DFT results

When sodium orthostannate (Cmcm, no. 63) is calculated with DFT-r2SCAN, the mean electron effective mass is 0.41 m_e. When C5H9BCl3CuNO3 (Cc) is calculated with r²SCAN+rVV10, the mean Bader charge (N) is -1.36 e, the mean Bader charge (H) is 0.40 e, the mean Bader charge (Cu) is 1.08 e, the mean Bader charge (B) is 2.32 e, the mean Bader charge (C) is 0.08 e and the mean Bader charge (O) is -1.36 e. When Ta₂Fe₅GaB₂ (P4/mbm, no. 127) is calculated with DFT-r2SCAN, the mean Bader charge (Ta) is 1.32 e, the mean Bader charge (Fe) is -0.19 e, the mean Bader charge (Ga) is -0.07 e and the mean Bader charge (B) is -0.80 e. When La3YSe4 (Cmmm) is calculated with DFT-HSE06, the calculated band gap is 0.00 eV. We ran DFT-r2SCAN on La2CoIr3As4 (P-4m2) and found that its net magnetic moment is 0.00 μB/atom. We ran DFT-r2SCAN on La3Ga2Si2 (C2/m) and found that its elastic constant (C46) is 8.1 GPa. We ran r²SCAN shifted to the HSE06 gap on Na2BeGeSe4 (I-4) and found that its refractive index at long wavelengths is 2.33, its electronic permittivity is 5.42, its refractive index at 589 nm is 2.49, its birefringence at long wavelengths is 0.074, its birefringence at 589 nm is 0.069 and its Abbe number is 10. When CoCrSe₄ (C2/m, no. 12) is calculated with r²SCAN with spin–orbit coupling, the magnetic anisotropy constant is 0.18 MJ/m³, the magnetic anisotropy energy is 0.13 meV per magnetic atom, the magnetic anisotropy field is 1.8 T, the magnetic hardness parameter is 1.90, the bound on the energy product is 12 kJ/m³ and the spin magnetisation is 0.25 T.